Computed values

When interstitial Al in alpha-gallia (net charge +3 per defect, number density 1 x 10^20/cm^3, scattering by free charge carriers excluded) is calculated with r2SCAN + T-matrix and Boltzmann transport (remark: this method missed its lab check on dopants that give free carriers; the defect's scattering is probably a little low), the lattice thermal conductivity at 300 K (perpendicular to c) is 11.8 W/(m K) and the lattice thermal conductivity at 300 K (along c) is 12.8 W/(m K).